Simulation summary

compound	space group	functional	result
Sn₃SiGe₄	#215	PET-OMAD-S (machine-learned potential)	shear modulus (VRH average) 24.69 GPa; E_VRH 64.34 GPa; SiGe–SnGe mixing energy (F4̄3m endmembers as reference) 24.33 meV/atom; Poisson's ratio from the Hill-averaged bulk and shear moduli 0.303; empirical Vickers hardness estimate 3.728 GPa; longitudinal acoustic velocity (polycrystalline average) 4.066 km/s
L12 Pd3Au	Pm-3m	PBEsol	shear modulus (VRH average) 54.88 GPa; E_VRH 150.7 GPa; Poisson's ratio from the Hill-averaged bulk and shear moduli 0.373; longitudinal acoustic velocity (polycrystalline average) 4.371 km/s; isotropic aggregate V_S 1.968 km/s; Debye temperature Θ_D from the average sound velocity 267.2 K
Cd₃ZnTe₃Se	#38	Stillinger-Weber (force field)	shear modulus (VRH average) 22.22 GPa; E_VRH 57.63 GPa; largest normal-mode wavenumber at the simulation cell's Brillouin-zone center 262.4 cm^-1; Cd₃ZnTe₄–Cd₃ZnSe₄ mixing energy (Amm2 endmembers as reference) -5.641 meV/atom; Poisson's ratio from the Hill-averaged bulk and shear moduli 0.297; longitudinal acoustic velocity (polycrystalline average) 3.639 km/s
Cd₄S₃Te	#25	Stillinger-Weber (force field)	shear modulus (VRH average) 33.72 GPa; E_VRH 84.25 GPa; Poisson's ratio from the Hill-averaged bulk and shear moduli 0.249; longitudinal acoustic velocity (polycrystalline average) 4.407 km/s; isotropic aggregate V_S 2.547 km/s; Debye temperature Θ_D from the average sound velocity 281.0 K